First-principles data

Ge-doped GaSb (F-43m, 5.5×10²⁰ cm⁻³, 3.12% of Ga sites substituted), periodically arranged neutral impurities, cell dimensions from r2SCAN+rVV10 for the undoped crystal, no spin-orbit interaction
functional: r²SCAN
remark: not checked against measurements
L-valley offset from the conduction band edge in the undoped material: 0.194 eV
L-valley energy shift with respect to the CB edge due to doping: 0.013 eV
energy separation of the Δ valley at 0.81 ΓX from the conduction band edge in the undoped material: 0.557 eV
doping-induced change in the Δ-valley energy (k = 0.81 ΓX) relative to the conduction band edge: 0.044 eV

Cl-doped ZnTe (F-43m, 5.6×10²⁰ cm⁻³, 3.12% of Te sites substituted), periodically arranged neutral impurities, cell dimensions from r2SCAN+rVV10 for the undoped crystal, no spin-orbit interaction
functional: HSE06 on r2SCAN geometries
remark: not checked against measurements; its carriers are neither clearly free nor bound
L-valley offset from the conduction band edge in the undoped material: 0.396 eV

Te-doped AlSb (F-43m, 5.4×10²⁰ cm⁻³, 3.12% of Sb sites substituted), periodically arranged neutral impurities, cell dimensions from r2SCAN+rVV10 for the undoped crystal, no spin-orbit interaction
functional: HSE06 on r2SCAN geometries
remark: not checked against measurements
L-valley offset from the conduction band edge in the undoped material: 0.191 eV
L-valley energy shift with respect to the CB edge due to doping: 0.015 eV
Γ-valley energy relative to the conduction band minimum in the undoped host: 0.527 eV
shift of the Γ-point conduction band valley relative to EC after doping: -0.014 eV

SiGe (F-43m) with S on 6.25% of the Ge sites (1.5×10²¹ cm⁻³), ordered alloy, periodic array of neutral dopants, at the undoped r2SCAN lattice, no spin-orbit coupling
functional: LAK on r2SCAN geometries
remark: not checked against measurements; its carriers are neither clearly free nor bound
L-valley offset from the conduction band edge in the undoped material: 0.450 eV

Al-doped GaAs (F-43m, 6.9×10²⁰ cm⁻³, 3.12% of Ga sites substituted), periodically doped with neutral impurities, r2SCAN cell parameters from before doping, excluding SOC
functional: TASK on r2SCAN geometries
remark: not checked against measurements
L-valley offset from the conduction band edge in the undoped material: 0.337 eV
L-valley energy shift with respect to the CB edge due to doping: -0.011 eV

O-doped GaP (F-43m, 3.9×10²⁰ cm⁻³, 1.56% of P sites substituted), periodically doped with neutral impurities, r2SCAN cell parameters from before doping, excluding SOC
functional: LAK on r2SCAN geometries
remark: not checked against measurements
L-valley offset from the conduction band edge in the undoped material: 0.229 eV
L-valley energy shift with respect to the CB edge due to doping: 0.003 eV
Γ-valley energy relative to the conduction band minimum in the undoped host: 0.660 eV
shift of the Γ-point conduction band valley relative to EC after doping: 0.009 eV

AlSb (F-43m) with 6.25% of the Sb atoms replaced by O (1.1×10²¹ cm⁻³), periodic array of neutral dopants, undoped r2SCAN+rVV10 lattice, site symmetry 3m, no SOC
functional: LAK on r2SCAN geometries
remark: not checked against measurements
L-valley offset from the conduction band edge in the undoped material: 0.216 eV
Γ-valley energy relative to the conduction band minimum in the undoped host: 0.705 eV

Al-doped GaAs (F-43m, 3.4×10²⁰ cm⁻³, 1.56% of Ga sites substituted), periodically doped with neutral impurities, r2SCAN cell parameters from before doping, excluding SOC
functional: TASK on r2SCAN geometries
remark: not checked against measurements
L-valley offset from the conduction band edge in the undoped material: 0.338 eV
L-valley energy shift with respect to the CB edge due to doping: -0.009 eV

SiGe (F-43m) with 6.25% of the Si atoms replaced by S (1.5×10²¹ cm⁻³), ordered alloy phase, neutral dopant superlattice, r2SCAN cell parameters of the undoped host, -43m symmetry at the dopant, SOC excluded
functional: LAK on r2SCAN geometries
remark: not checked against measurements; another form is close in energy, and other methods may prefer it; its carriers are neither clearly free nor bound
L-valley offset from the conduction band edge in the undoped material: 0.450 eV

GaSb (F-43m) with 6.25% of the Sb atoms replaced by S (1.1×10²¹ cm⁻³), periodically arranged neutral impurities, cell dimensions from r2SCAN+rVV10 for the undoped crystal, no spin-orbit interaction
functional: TASK on r2SCAN geometries
remark: not checked against measurements
L-valley offset from the conduction band edge in the undoped material: 0.225 eV
L-valley energy shift with respect to the CB edge due to doping: 0.283 eV
energy separation of the Δ valley at 0.81 ΓX from the conduction band edge in the undoped material: 0.683 eV

Ge-doped GaP (F-43m, 3.9×10²⁰ cm⁻³, 1.56% of P sites substituted), periodically doped with neutral impurities, r2SCAN cell parameters from before doping, excluding SOC
functional: TASK on r2SCAN geometries
remark: not checked against measurements
L-valley offset from the conduction band edge in the undoped material: 0.232 eV
L-valley energy shift with respect to the CB edge due to doping: 0.000 eV
Γ-valley energy relative to the conduction band minimum in the undoped host: 0.797 eV
shift of the Γ-point conduction band valley relative to EC after doping: -0.018 eV

Cd-doped GaP (F-43m, 3.9×10²⁰ cm⁻³, 1.56% of Ga sites substituted), periodically doped with neutral impurities, r2SCAN cell parameters from before doping, excluding SOC
functional: r²SCAN
remark: not checked against measurements
L-valley offset from the conduction band edge in the undoped material: 0.184 eV
L-valley energy shift with respect to the CB edge due to doping: -0.005 eV
Γ-valley energy relative to the conduction band minimum in the undoped host: 0.486 eV
shift of the Γ-point conduction band valley relative to EC after doping: -0.013 eV